V<sub>3</sub>Mo<sub>2</sub>Pd (P4/mmm) | r2SCAN | volume-normalized absorption cross section of a small nanosphere in water (400–700 nm) 11 μm²/μm³ | volume-normalized absorption cross section of a small nanosphere in water (700–1350 nm) 2.5 μm²/μm³
Sc<sub>2</sub>Co<sub>12</sub>As<sub>7</sub> (P-6) | r2SCAN | nearest-neighbour bond length d(Co–As) 2.23 Å | nearest-neighbour bond length d(Sc–As) 2.84 Å
TlMnScBr6 (P-31c, #163) | r²SCAN+U+rVV10 | nearest-neighbour bond length d(Sc–Br) 2.65 Å | nearest-neighbour bond length d(Mn–Br) 2.69 Å | nearest-neighbour bond length d(Tl–Br) 3.25 Å
Mg<sub>2</sub>VN<sub>3</sub> (Cmc2<sub>1</sub>) | r2SCAN | elastic constant C<sub>11</sub> 249 GPa | elastic constant C<sub>12</sub> 102 GPa | elastic constant C<sub>13</sub> 105 GPa | elastic constant C<sub>22</sub> 246 GPa | elastic constant C<sub>23</sub> 120 GPa | elastic constant C<sub>33</sub> 137 GPa
NiMnIO<sub>6</sub> (C2/c) | r²SCAN+U | mean combined spin moment of each Ni atom and the polarization it induces 2 μ_B | mean combined spin moment of each Mn atom and the polarization it induces 4 μ_B
HfTeSe (C2/m) | HSE06 | theoretical band-gap energy 0.3 eV
KUO<sub>2</sub>(CO<sub>3</sub>) (P6<sub>3</sub>/mmc) | r²SCAN+U | abs(m<sub>spin</sub>) on U (SOC) 0.68 μ_B
Rb<sub>3</sub>NbS<sub>4</sub> (Pnma) | HSE06 | theoretical band-gap energy 3.4 eV